Formula & System & Functional & Remark & ΔE$_{B}$(Ga 1s, initial state) with respect to the pristine-film Ga average [eV] & Change in the atom's initial-state Ga 1s binding energy on introducing the defect [eV] \\
\hline
amorphous gallium zinc oxide with an atomic Ga:Zn ratio of 5:1 & Ga atom (bonded to 4 O; 3.69 Å from the defect) at interstitial H (charge +1; as a hydroxyl; nearest metals Ga at 2.4 Å, Zn at 2.5 Å, Zn at 2.5 Å, Ga at 2.6 Å and Ga at 2.8 Å) & r2SCAN & not checked against measurements; a learned potential made the glass; without the cell's charged background, about 0.2 eV higher per unit of positive charge; with the core hole its sign may differ & -0.26 & 0.05 \\
amorphous gallium zinc oxide with an atomic Ga:Zn ratio of 1:1 & Ga atom (neighbours O at 1.80, 1.80, 1.87 and 1.88 Å; nearest metal Zn at 2.73 Å; 3.31 Å from the defect) at interstitial H (charge +1; as a hydroxyl; nearest metals Zn at 2.4 Å, Zn at 2.4 Å, Zn at 2.6 Å, Ga at 2.7 Å and Zn at 2.7 Å) & r2SCAN & not checked against measurements; a learned potential made the glass; includes a lasting rearrangement of the glass; without the cell's charged background, about 0.2 eV higher per unit of positive charge; with the core hole its sign may differ & -0.30 & -0.36 \\
amorphous 3:1:2 indium-gallium-zinc oxide & Ga atom (bonded to 5 O; 2.44 Å from the defect) at interstitial H (charge -1; as a hydroxyl; nearest metals Ga at 2.4 Å, Ga at 2.5 Å, In at 2.6 Å, In at 2.7 Å and Zn at 3.2 Å) & r2SCAN & not checked against measurements; a learned potential made the glass; it may ionize in a larger cell; metals trap two of the electrons, and in HSE06 such forms are almost never as stable as charge +1; without the cell's charged background, about 0.2 eV higher per unit of positive charge; with the core hole its sign may differ & -0.15 & 0.07 \\
amorphous indium gallium oxide with an atomic In:Ga ratio of 1:5 & Ga atom (bonded to 4 O; 3.68 Å from the defect) at interstitial H (charge -1; as H on metal; nearest metals Ga at 1.6 Å, Ga at 1.9 Å, Ga at 2.6 Å, Ga at 2.9 Å and Ga at 3.0 Å) & r2SCAN & not checked against measurements; a learned potential made the glass; usually not the lowest form at this charge; without the cell's charged background, about 0.2 eV higher per unit of positive charge; with the core hole its sign may differ & 0.56 & -0.06 \\
amorphous indium gallium oxide with an atomic In:Ga ratio of 2:1 & Ga atom (bonded to 4 O; to 5 O without the defect; 3.18 Å from the defect) at an O vacancy holding one H (charge -1; as H on metal; the missing O was bonded to 1 In and 2 Ga; nearest metals In at 1.7 Å, Ga at 1.9 Å, Ga at 2.4 Å, In at 3.2 Å and Ga at 3.4 Å) & r2SCAN & not checked against measurements; a learned potential made the glass; it may ionize in a larger cell; metals trap two of the electrons, and in HSE06 such forms are almost never as stable as charge +1; without the cell's charged background, about 0.2 eV higher per unit of positive charge; with the core hole its sign may differ & -0.18 & 0.19 \\
amorphous indium gallium oxide with an atomic In:Ga ratio of 1:1 & Ga atom (bonded to 5 O; 2.50 Å from the defect) at interstitial H (charge +1; as a hydroxyl; nearest metals In at 2.4 Å, Ga at 2.4 Å, Ga at 2.5 Å, In at 2.6 Å and In at 3.8 Å) & r2SCAN & not checked against measurements; a learned potential made the glass; without the cell's charged background, about 0.2 eV higher per unit of positive charge; with the core hole its sign may differ & -0.15 & 0.07 \\
amorphous In-Ga-Zn oxide (In:Ga:Zn = 1:3:2) & Ga atom (bonded to 5 O; to 4 O without the defect; 3.17 Å from the defect) at an O vacancy (charge +2; the missing O was bonded to 2 Ga and 1 Zn; nearest metals Ga at 1.9 Å, Zn at 2.1 Å, Ga at 2.6 Å, Ga at 3.2 Å and Zn at 3.3 Å) & r2SCAN & not checked against measurements; a learned potential made the glass; without the cell's charged background, about 0.2 eV higher per unit of positive charge; with the core hole its sign may differ & 0.16 & 0.11 \\
amorphous gallium zinc oxide with an atomic Ga:Zn ratio of 2:1 & Ga atom (bonded to 4 O; 3.03 Å from the defect) at interstitial H (charge -1; as H on metal; nearest metals Ga at 1.6 Å, Ga at 2.7 Å, Zn at 2.8 Å, Zn at 3.0 Å and Ga at 3.0 Å) & r2SCAN & not checked against measurements; a learned potential made the glass; usually not the lowest form at this charge; includes a lasting rearrangement of the glass; without the cell's charged background, about 0.2 eV higher per unit of positive charge; with the core hole its sign may differ & -0.04 & -0.03 \\
amorphous 3:2:1 indium-gallium-zinc oxide & Ga atom (bonded to 5 O; 3.98 Å from the defect) at an O vacancy holding one H (charge +1; as H on metal; the missing O was bonded to 2 In, 1 Ga and 1 Zn; nearest metals Ga at 1.8 Å, Zn at 2.1 Å, In at 2.2 Å, In at 2.5 Å and In at 3.4 Å) & r2SCAN & not checked against measurements; a learned potential made the glass; without the cell's charged background, about 0.2 eV higher per unit of positive charge; with the core hole its sign may differ & -0.10 & 0.01 \\
amorphous 1:2:1 indium-gallium-zinc oxide & Ga atom (bonded to 6 O; to 5 O without the defect; 3.67 Å from the defect) at an O vacancy with one H 2.4 Å away (charge -1; as H on metal; the missing O was bonded to 3 Ga; the metals nearest to the vacant site are Ga at 1.4 Å, Zn at 2.0 Å, Ga at 2.3 Å, Zn at 3.0 Å and Ga at 3.2 Å) & r2SCAN & not checked against measurements; a learned potential made the glass; metals trap two of the electrons, and in HSE06 such forms are almost never as stable as charge +1; without the cell's charged background, about 0.2 eV higher per unit of positive charge; with the core hole its sign may differ & -0.14 & -0.03 \\
amorphous 4:1:1 indium-gallium-zinc oxide & Ga atom (bonded to 4 O; 2.83 Å from the defect) at interstitial H (charge +1; as a hydroxyl; nearest metals In at 2.5 Å, In at 2.6 Å, In at 2.6 Å, In at 2.7 Å and Ga at 2.8 Å) & r2SCAN & not checked against measurements; a learned potential made the glass; without the cell's charged background, about 0.2 eV higher per unit of positive charge; with the core hole its sign may differ & -0.12 & 0.10 \\
amorphous InGaZnO$_{4}$ cooled from the melt at 3 K/ps & Ga atom (with a share of the trapped electrons; neighbours O at 1.83, 1.84 and 1.93 Å; nearest metal Ga at 2.35 Å; 1.66 Å from the defect) at an O vacancy holding one H (charge -1; as H on metal; the missing O was bonded to 3 Ga; nearest metals Ga at 1.7 Å, Ga at 2.0 Å, Ga at 2.2 Å, Ga at 3.0 Å and Zn at 3.3 Å) & r2SCAN & not checked against measurements; a learned potential made the glass; metals trap two of the electrons, and in HSE06 such forms are almost never as stable as charge +1; without the cell's charged background, about 0.2 eV higher per unit of positive charge; with the core hole its sign may differ & -0.11 & -0.17 \\